Computed values

## SiF2 adsorbed on Mo/Si-terminated tetragonal MoSi2(110)
detailed balance with unit sticking on optB88-vdW//rev-vdW-DF2 results
remark: the same calculation in rev-vdW-DF2 missed its lab check on binding energies
log10 of the desorption rate constant in s⁻¹ at 200 °C: -4.9
log10 of the desorption rate constant in s⁻¹ at 300 °C: -1.3
log10 of the desorption rate constant in s⁻¹ at 400 °C: 1.3

## ZrF3 adsorbed on Al-terminated D023-ZrAl3(110)
detailed balance with unit sticking on optB88-vdW//rev-vdW-DF2 results
remark: the same calculation in rev-vdW-DF2 missed its lab check on binding energies
log10 of the desorption rate constant in s⁻¹ at 200 °C: -10.4
log10 of the desorption rate constant in s⁻¹ at 300 °C: -5.5
log10 of the desorption rate constant in s⁻¹ at 400 °C: -2.1